At the r2SCAN+rVV10 level, ZnMnTe2 (R3m) shows a hole mass (in the ab plane) of 0.48 m_e and a hole mass (along c) of 6.2 m_e.
According to r2SCAN+rVV10, PBr7 (Pnma) has a hole mass (along b) of 5.5 m_e, a hole mass (along c) of 8.1 m_e and a hole mass (along a) of 10 m_e.
At the r2SCAN+rVV10 level, La2AgInSe5 (Cmc21) shows a hole mass (along c) of 0.90 m_e, a hole mass (along b) of 1.3 m_e and a hole mass (along a) of 1.7 m_e.
According to r2SCAN+U+rVV10, KCoScBr6 (C2) has a hole mass (along b) of 4.8 m_e and a hole mass (along a) of 6.0 m_e.
At the r2SCAN level, HgAs2O6 (P-31m) shows a hole mass (in the ab plane) of 1.3 m_e and a hole mass (along c) of 0.74 m_e.
At the r2SCAN level, YTa(PO4)2(SO4) (Cc) shows a hole mass (at 2° from c) of 2.0 m_e, a hole mass (at 2° from the normal to the bc plane) of 21 m_e and a hole mass (along b) of 22 m_e.
At the r2SCAN level, Ba2PuPoO6 (C2/m) shows a hole mass (at 10° from the normal to the bc plane) of 1.2 m_e, a hole mass (at 10° from c) of 3.7 m_e and a hole mass (along b) of 3.7 m_e.
At the r2SCAN+U+rVV10 level, Cs2WCl4F2 (C2/m) shows a hole mass (along a) of 9.8 m_e and a hole mass (along b) of 25 m_e.
At the r2SCAN level, Ce5Gd2O13 (R3m) shows a hole mass (in the ab plane) of 14 m_e.
According to r2SCAN, RbKPuO4 (Cmcm) has a hole mass (along a) of 3.7 m_e and a hole mass (along c) of 6.9 m_e.
According to r2SCAN+rVV10, MnTiS4 (P2/m) has a hole mass (along a) of 0.19 m_e, a hole mass (along b) of 0.31 m_e and a hole mass (normal to the ab plane) of 5.8 m_e.
According to r2SCAN+rVV10, SrAcGaS4 (P21/m) has a hole mass (along b) of 0.24 m_e, a hole mass (at 5° from a) of 2.7 m_e and a hole mass (at 5° from the normal to the ab plane) of 8.4 m_e.
According to r2SCAN, NaLaNb2O7 (I-4m2) has a hole mass (in the ab plane) of 2.1 m_e.
At the r2SCAN level, KCo2Cr3S8 (C2/m) shows a hole mass (at 9° from c) of 3.0 m_e, a hole mass (along b) of 3.2 m_e and a hole mass (at 9° from the normal to the bc plane) of 6.8 m_e.
According to r2SCAN+rVV10, C4H10N12O8 (C2/c) has a hole mass (along c) of 1.2 m_e and a hole mass (along b) of 2.7 m_e.
According to r2SCAN+rVV10, C14H12Br2O2 (C2/c) has a hole mass (at 6° from a) of 5.0 m_e, a hole mass (along b) of 11 m_e and a hole mass (at 6° from the normal to the ab plane) of 20 m_e.
At the r2SCAN+rVV10 level, C13H10BrN3O3 (P-1) shows a hole mass (at 13° from [110]) of 0.86 m_e and a hole mass (along [1−10]) of 2.9 m_e.
At the r2SCAN level, GdPtF7 (P21/c) shows a hole mass (at 8° from the normal to the bc plane) of 5.6 m_e, a hole mass (along b) of 11 m_e and a hole mass (at 8° from c) of 14 m_e.
According to r2SCAN+rVV10, C19H12N2O2 (C2221) has a hole mass (along a) of 1.7 m_e.
At the r2SCAN+rVV10 level, AgPb5Br12 (C2/m) shows a hole mass (at 4° from a) of 6.6 m_e, a hole mass (along b) of 12 m_e and a hole mass (at 4° from the normal to the ab plane) of 24 m_e.
According to r2SCAN+U, Cs2MnSnO4 (I-4) has a hole mass (in the ab plane) of 8.1 m_e and a hole mass (along c) of 3.9 m_e.
At the r2SCAN+U level, ZnFe(CO3)2 (P-1) shows a hole mass (at 12° from the normal to the bc plane) of 24 m_e and a hole mass (at 6° from [011]) of 41 m_e.
At the r2SCAN level, SrGaPO (P63mc) shows a hole mass (in the ab plane) of 0.43 m_e and a hole mass (along c) of 3.1 m_e.
At the r2SCAN+rVV10 level, SrAs (P-6m2) shows a hole mass (in the ab plane) of 0.84 m_e and a hole mass (along c) of 0.48 m_e.
At the r2SCAN+U level, Rb3FeO3 (C2/m) shows a hole mass (along b) of 7.9 m_e, a hole mass (at 12° from [101]) of 13 m_e and a hole mass (at 7° from [10−1]) of 40 m_e.
At the r2SCAN+U level, NiTi2O5 (Cmcm) shows a hole mass (along a) of 1.1 m_e, a hole mass (along b) of 4.7 m_e and a hole mass (along c) of 5.5 m_e.
At the r2SCAN+rVV10 level, NpNBr (R-3m) shows a hole mass (in the ab plane) of 1.3 m_e.
At the r2SCAN+U level, Ca2FeMoO6 (C2/m) shows a hole mass (along b) of 1.4 m_e.
According to r2SCAN+rVV10, TlIBr (I4/mmm) has a hole mass (in the ab plane) of 1.6 m_e and a hole mass (along c) of 15 m_e.
At the r2SCAN level, NaHgRhF6 (P-31c) shows a hole mass (in the ab plane) of 25 m_e and a hole mass (along c) of 15 m_e.
At the r2SCAN+rVV10 level, K2PrI5 (Pnma) shows a hole mass (along c) of 3.1 m_e, a hole mass (along b) of 3.8 m_e and a hole mass (along a) of 5.3 m_e.
At the r2SCAN+rVV10 level, IrSeI (C2/m) shows a hole mass (at 3° from c) of 0.71 m_e, a hole mass (along b) of 0.87 m_e and a hole mass (at 3° from the normal to the bc plane) of 1.3 m_e.